According to DFT (r2SCAN), Mn2Pd4AlSb (space group P4/mmm) has a largest atomic magnetic moment of 4.24 Bohr magnetons, a saturation magnetisation μ_0M_s of 0.80 T, a magnitude of the spin polarization at the Fermi level of 9 % and an energy gain of the FM state over the most stable alternative spin configuration of 9 meV per magnetic atom.
At the DFT (r2SCAN) level, MnNi4In (space group P63mc) shows a largest atomic magnetic moment of 3.96 Bohr magnetons, a saturation magnetisation μ_0M_s of 0.90 T, a magnitude of the spin polarization at the Fermi level of 61 % and an energy gain of the FM state over the most stable alternative spin configuration of 10 meV per magnetic atom.
At the DFT (r2SCAN) level, Na2CoSiO4 (space group Pc) shows a largest atomic magnetic moment of 2.43 Bohr magnetons, a saturation magnetisation μ_0M_s of 0.00 T and an energy gain of the FM state over the most stable alternative spin configuration of -1 meV per magnetic atom. In the lab, Na2CoSiO4 (phase not stated) shows an ordered moment of 2.7 μB (for Co, 1.2 K).
According to r2SCAN+U, Cr2O5 (space group C2/m) has a largest atomic magnetic moment of 0.74 Bohr magnetons, a saturation magnetisation μ_0M_s of 0.00 T and an energy gain of the FM state over the most stable alternative spin configuration of -91.6 meV per magnetic atom.